Simulation summary

Compound, Space group, Theory, Result
Co2Cu, "P-3m1, No. 164", SevenNet-0 (machine-learned potential), single-crystal elastic constant C44 32.56 GPa; Poisson's ratio (Hill) 0.372
Ba2SrSn3O9, "P-3m1, No. 164", MACE-MPA-0 (machine-learned potential), single-crystal elastic constant C44 84.07 GPa; highest Γ-point phonon frequency of the simulation cell 710.2 cm^-1
Sb3Se8, "R-3, No. 148", PET-OMAD-S (machine-learned potential), "single-crystal elastic constant C44 25.68 GPa; highest Γ-point phonon frequency of the simulation cell 191.9 cm^-1; Poisson's ratio (Hill) 0.340; longitudinal sound velocity vl (polycrystalline) 3.200 km s⁻¹; speed of sound (shear waves, polycrystal) 1.578 km s⁻¹; Debye characteristic temperature from elastic data 179.6 K"
WSiC2, "P3m1, No. 156", PET-OMAD-S (machine-learned potential), "single-crystal elastic constant C44 53.61 GPa; Poisson's ratio (Hill) 0.341; longitudinal sound velocity vl (polycrystalline) 6.255 km s⁻¹; speed of sound (shear waves, polycrystal) 3.071 km s⁻¹; Debye characteristic temperature from elastic data 454.7 K"